Crystal	System	Functional	Remark	Spin moment change Δm_s of the FM slab on coating [μB per molecule]
clean Ni(111) single-crystal surface	ordered monolayer of the thiol C18H38S (R-SH → RS* + ½ H2, R = octadecyl), 4.81 molecules per nm², 1 per cell	rev-vdW-DF2	not checked against measurements; uncertain by about 0.2 μB	-0.5
clean Co(0001) single-crystal surface	ordered monolayer of the carboxylic acid C8H8O2 (R-COOH → RCOO* + ½ H2, R = benzyl), 3.81 molecules per nm², 2 per cell	r2SCAN+rVV10 on rev-vdW-DF2 geometries	not checked against measurements; uncertain by about 0.2 μB	0.4